Computed values

Task: estimate the r2SCAN+rVV10 result for Tl5PS4Cl2 (Amm2).
Answer: volume per atom 28 Å3/atom

Q: What does r2SCAN+rVV10 give for Pd2GaTe3 (P-3m1, trigonal)?
A: The volume per atom is 24 Å3/atom.

Task: estimate the DFT-r2SCAN result for Mo4Mn2Zn3C3 (C2/c, monoclinic).
Answer: volume per atom 13 Å3/atom

Q: What does r2SCAN+rVV10 give for CsNaSr2Cl6 (R3, rhombohedral)?
A: The volume per atom is 32 Å3/atom.

Q: What does DFT-r2SCAN give for HP-KB3O5 (C2/c)?
A: The volume per atom is 10 Å3/atom.

Q: What does DFT-r2SCAN give for MgNi5Ga2 (I4/mmm, tetragonal)?
A: The volume per atom is 12 Å3/atom.

Task: estimate the DFT-r2SCAN result for CaFeCoB2 (I-4m2, tetragonal).
Answer: volume per atom 13 Å3/atom

Q: What does DFT-r2SCAN give for Sr5In2Sn (I4/mcm, tetragonal)?
A: The volume per atom is 39 Å3/atom.

Q: What does DFT-r2SCAN give for HfZn2Ge2 (Cmcm, orthorhombic)?
A: The volume per atom is 16 Å3/atom.

Q: What does DFT-r2SCAN give for Ta5Al3 (Cmmm, orthorhombic)?
A: The volume per atom is 17 Å3/atom.

Q: What does DFT-r2SCAN give for Nb12IrSn3 (Pmmm, orthorhombic)?
A: The volume per atom is 18 Å3/atom.

Q: What does r2SCAN+rVV10 give for CsCaPmBr6 (P-31c, trigonal)?
A: The volume per atom is 41 Å3/atom.

Task: estimate the DFT-r2SCAN result for NiCr2S4 (Fd-3m).
Answer: volume per atom 17 Å3/atom

Q: What does DFT-r2SCAN give for ScRh4Sn2 (R-3m, rhombohedral)?
A: The volume per atom is 17 Å3/atom.

Task: estimate the DFT-r2SCAN result for Sc4Cu3Zn (Pmmm, orthorhombic).
Answer: volume per atom 17 Å3/atom

Q: What does r2SCAN+rVV10 give for BaSbO2At (Cmcm)?
A: The volume per atom is 25 Å3/atom.

Q: What does DFT-r2SCAN give for V4CoGaC2 (P-6m2, hexagonal)?
A: The volume per atom is 11 Å3/atom.

Task: estimate the r2SCAN+U result for BaAc3Fe4O12 (Amm2).
Answer: volume per atom 13 Å3/atom

Q: What does DFT-r2SCAN give for CaAcZn2 (Fm-3m)?
A: The volume per atom is 27 Å3/atom.

Task: estimate the DFT-r2SCAN result for TiTa2B6 (P6/mmm).
Answer: volume per atom 9 Å3/atom

Task: estimate the r2SCAN+U result for CoAl2F9 (C2/m).
Answer: volume per atom 12 Å3/atom

Task: estimate the DFT-r2SCAN result for Mg2NiSi (P63/mmc, hexagonal).
Answer: volume per atom 16 Å3/atom

Q: What does DFT-r2SCAN give for Nb4BBi2 (I4/m, tetragonal)?
A: The volume per atom is 19 Å3/atom.

Q: What does r2SCAN+rVV10 give for Cs2SrZn2S4 (C2/m, monoclinic)?
A: The volume per atom is 27 Å3/atom.

Q: What does DFT-r2SCAN give for LaPdCuAl (R3m, rhombohedral)?
A: The volume per atom is 21 Å3/atom.

Q: What does r2SCAN+rVV10 give for Ce2TeSe3 (Pma2, orthorhombic)?
A: The volume per atom is 27 Å3/atom.

Task: estimate the r2SCAN+rVV10 result for KCeAlS4 (P21/m).
Answer: volume per atom 25 Å3/atom

Task: estimate the r2SCAN+rVV10 result for LaCuCl4 (I41/amd, tetragonal).
Answer: volume per atom 27 Å3/atom

Task: estimate the DFT-r2SCAN result for Ca2Zn3Ga4Al (P-4m2).
Answer: volume per atom 19 Å3/atom

Task: estimate the r2SCAN+rVV10 result for Fr2RbAlCl6 (Fm-3m, cubic).
Answer: volume per atom 31 Å3/atom

Q: What does DFT-r2SCAN give for MgCr2Pd8 (C2/m)?
A: The volume per atom is 15 Å3/atom.

Q: What does r2SCAN+rVV10 give for SrLa4Se5 (I4/mmm, tetragonal)?
A: The volume per atom is 28 Å3/atom.